Computed values

At the PBE level, hexagonal HgF2 in P6_3/mmc shows a computed VBM–CBM gap of 0.47 eV. At the HSE06 level, KInTe2 in I-42d shows an E_form of -0.80 eV per atom. At the PBE level, hexagonal TaBe3B2 in P6/mmm shows a net magnetization of 0.00 μ_B/atom. According to r2SCAN, rhombohedral NaVI3 in R-3 has a calculated density of 4.46 g/cm3, a decomposition energy ΔEd (compound minus competing phases) of 48 meV atom⁻¹ and a cohesive energy (E_coh) of 2.97 eV per atom. At the r2SCAN+U level, triclinic Li3Co2(PO4)(P2O7) in P1 shows an E_form of -2.31 eV per atom. At the r2SCAN+U level, RbMnVO4 in P63 shows a mean atomic volume of 18.0 Å3/atom. At the r2SCAN+U level, Ba2La2Mn4O11 in I4/mmm shows a net magnetization of 0.00 μ_B/atom. At the r2SCAN+rVV10 level, monoclinic AgPbAsSe3 in Cm shows a mean atomic volume of 24.2 Å3/atom. At the r2SCAN level, tetragonal UTa5Ga4 in P4/m shows a mean atomic volume of 17.4 Å3/atom. According to LDA, perovskite LuGaO3 has an E_form of -3.05 eV per atom. At the PBE level, orthorhombic Cu2BeSiS4 in Pmn2_1 shows a calculated density of 3.59 g/cm3, a decomposition energy ΔEd (compound minus competing phases) of 18 meV atom⁻¹ and a cohesive energy (E_coh) of 4.04 eV per atom. According to r2SCAN, GdRu4Ge4Sb2 in I-42m has a calculated density of 8.89 g/cm3, a decomposition energy ΔEd (compound minus competing phases) of 61 meV atom⁻¹, a cohesive energy (E_coh) of 4.95 eV per atom and a DOS(EF) of 0.42 per eV per atom. At the HSE06 level, cubic LiVFeSi in F-43m shows a computed minimum direct band gap of 1.76 eV. According to r2SCAN+U, tetragonal RbFePdF6 in P4/nmm has a calculated density of 4.30 g/cm3 and a decomposition energy ΔEd (compound minus competing phases) of 23 meV atom⁻¹. At the PBE level, rhombohedral Sm2RuAl3 in R-3m (remark: 4f moments left out) shows a net magnetization of 0.00 μ_B/atom. According to PBE, hexagonal HfFe6Ge6 in P6/mmm has a net magnetization of 0.00 μ_B/atom.